Computed values

1. monoclinic zirconium dioxide, oxygen divacancy, charge +1, spin 1/2, on the O site with 4 Zr at a mean 2.21 Å and the O site with 3 Zr at a mean 2.09 Å, about C1 symmetry, nucleus: Zr with 6 O at 2.03 to 2.26 Å, with the most spin: HSE06 (remark: not checked against measurements) CQ(⁹¹Zr) -54.8 MHz, nuclear quadrupole coupling asymmetry η 0.54
2. HZO (HfZrO4) (No. 7), vacancy on the oxygen sublattice, polar orthorhombic phase, Hf and Zr in alternate (001) planes, charge -1, spin 1/2, on the O site with 2 Hf and 2 Zr at a mean 2.19 Å, about C1 symmetry, nucleus: Zr with 6 O at 2.10 to 2.42 Å, with the most spin: r2SCAN on HSE06 geometries (remark: not checked against measurements; the sign means little, as η is near 1) CQ(⁹¹Zr) -16.9 MHz